{"formula": "4H-SiC", "case": "Mg–Ti defect pair (Mg_Si–Ti_Si), 4H polytype, charge 0, spin 1, on the quasi-cubic site of Si and the quasi-cubic site of Si, about C1 symmetry, nucleus: Si with 4 C at 1.84 to 1.88 Å, 3.78 Å from the atom with the most spin", "xc": "DFT-HSE06", "remark": "the ground state is unsure; the isotropic part lacks core polarization", "principal ²⁹Si hyperfine value (smallest in size) [MHz]": 13.8, "principal ²⁹Si hyperfine value (middle in size) [MHz]": 14.1, "principal ²⁹Si hyperfine value (largest in size) [MHz]": 14.8}
{"formula": "diamond cubic Si", "sg": "Fd-3m", "case": "Au on Si's site next to Sn on Si's site, charge +1, spin 1, about C3v symmetry, nucleus: Si with 4 Si at 2.35 to 2.36 Å, 7.72 Å from the atom with the most spin, mean of 6 alike", "xc": "DFT-HSE06", "remark": "the ground state is unsure; the isotropic part lacks core polarization", "principal ²⁹Si hyperfine value (smallest in size) [MHz]": -1.51, "principal ²⁹Si hyperfine value (middle in size) [MHz]": -1.64, "principal ²⁹Si hyperfine value (largest in size) [MHz]": -4.60}